First-principles data

With r2SCAN, we obtain for C at the O position (C_{O}) in orthorhombic HfO2 [Pca2_1] (on the O site with 4 Hf neighbours at a mean 2.18 Å, net spin 0 μB at charge +4 and 1 μB at charge +3, in a metastable form at charge +4) (remark: it has rearranged away from the named sites; such values missed their lab check) an emission linewidth at 0 K for electron capture by the +4 charge state of 0.52 eV.

With HSE06, we obtain for C at the N position (C_{N}) in h-BN (net spin 0 μB at charge +1 and 1 μB at charge 0) (remark: such values missed their lab check) an emission linewidth at 0 K for electron capture by the +1 charge state of 0.41 eV.

Calculations on H in an interstitial position (H_{i}) in zincblende GaP [F-43m] (net spin 0 μB at charge +1 and 1 μB at charge 0, in a metastable form at charge 0) with r2SCAN (remark: one charge is never the lowest (negative U); such values missed their lab check) yield an emission linewidth at 0 K for electron capture by the +1 charge state of 0.11 eV and a full width at half maximum of the emission band at 0 K for hole capture at charge 0 of 0.22 eV.

With DD-r²SCAN, we obtain for an Al antisite on the N site (Al_{N}) in wurtzite AlN [P6_3mc] (net spin 3 μB at charge +1 and 2 μB at charge 0) (remark: such values missed their lab check) a full width at half maximum of the emission band at 0 K for hole capture at charge 0 of 0.49 eV.

With HISS, we obtain for Na on a lattice site (Na_{C}) in diamond (C) (net spin 2 μB at charge -1 and 1 μB at charge -2) (remark: the spin is unsure; such values missed their lab check) an emission linewidth at 0 K for electron capture by the -1 charge state of 0.18 eV and a full width at half maximum of the emission band at 0 K for hole capture at charge -2 of 0.17 eV.

With HSE06, we obtain for Au at the Zr position (Au_{Zr}) in monoclinic ZrO2 (net spin 0 μB at charge -1 and 1 μB at charge -2) (remark: the host also self-traps holes; such values missed their lab check) a full width at half maximum of the emission band at 0 K for hole capture at charge -2 of 0.59 eV.

Calculations on a Si antisite on the N site paired with Al at the Si position (Si_{N}–Al_{Si}) in beta-Si3N4 (on the N site with 3 Si neighbours at a mean 1.74 Å, net spin 0 μB at charge 0 and 1 μB at charge -1, in a metastable form at charge 0) with DD-r²SCAN (remark: a lower electronic state was found; one charge is never the lowest (negative U); the pair isn't bound at some charges; such values missed their lab check) yield an emission linewidth at 0 K for electron capture by the 0 charge state of 0.62 eV and a full width at half maximum of the emission band at 0 K for hole capture at charge -1 of 0.55 eV.

Calculations on Te at the O position (Te_{O}) in α-Al2O3 (net spin 1 μB at charge +5 and 0 μB at charge +4, in a metastable form at charge +4) with HISS (remark: it has rearranged away from the named sites; an unsure charge correction; such values missed their lab check) yield an emission linewidth at 0 K for electron capture by the +5 charge state of 0.63 eV and a full width at half maximum of the emission band at 0 K for hole capture at charge +4 of 0.67 eV.

Calculations on S on O's site in β-Ga2O3 [C2/m] (on the O site with 3 Ga neighbours at a mean 1.91 Å, net spin 1 μB at charge +1 and 0 μB at charge 0) with DD-r²SCAN (remark: one charge is never the lowest (negative U); such values missed their lab check) yield an emission linewidth at 0 K for electron capture by the +1 charge state of 0.51 eV.

With HSE06, we obtain for Te on a lattice site paired with Sb on a lattice site (Te_{Si}–Sb_{Si}) in diamond cubic Si (net spin 0 μB at charge +1 and 1 μB at charge 0) (remark: it has rearranged away from the named sites; depends on the cell's size; such values missed their lab check) a full width at half maximum of the emission band at 0 K for hole capture at charge 0 of 0.07 eV.

Calculations on Tc at the Mg position (Tc_{Mg}) in B1 MgO (net spin 3 μB at charge +2 and 2 μB at charge +1) with DD-r²SCAN (remark: such values missed their lab check) yield a full width at half maximum of the emission band at 0 K for hole capture at charge +1 of 0.74 eV.

Calculations on H in an interstitial position paired with W at the Hf position (H_{i}–W_{Hf}) in ordered Hf0.5Zr0.5O2 [Pc] (net spin 0 μB at charge +3 and 1 μB at charge +2) with r2SCAN (remark: the pair isn't bound at some charges; such values missed their lab check) yield an emission linewidth at 0 K for electron capture by the +3 charge state of 0.49 eV.

With HISS, we obtain for Au at the Zn position (Au_{Zn}) in B4 ZnO (net spin 1 μB at charge 0 and 0 μB at charge -1) (remark: such values missed their lab check) a full width at half maximum of the emission band at 0 K for hole capture at charge -1 of 0.36 eV.

With HISS, we obtain for Ca at the Sn position (Ca_{Sn}) in tetragonal rutile SnO2 (net spin 2 μB at charge 0 and 1 μB at charge -1) (remark: such values missed their lab check) an emission linewidth at 0 K for electron capture by the 0 charge state of 0.55 eV.

Calculations on Zn at the In position (Zn_{In}) in bixbyite In2O3 (on the In site with 6 O neighbours at a mean 2.19 Å, net spin 1 μB at charge 0 and 0 μB at charge -1, in a metastable form at charge 0) with HISS (remark: the same atoms are lower as another defect; such values missed their lab check) yield an emission linewidth at 0 K for electron capture by the 0 charge state of 0.54 eV.

Calculations on Al on Si's site next to Sn on Si's site in alpha-quartz SiO2 [P3221] (net spin 0 μB at charge -1 and 1 μB at charge -2) with DD-r²SCAN (remark: the same atoms are lower as another defect; the pair isn't bound at some charges; such values missed their lab check) yield a full width at half maximum of the emission band at 0 K for hole capture at charge -2 of 0.67 eV.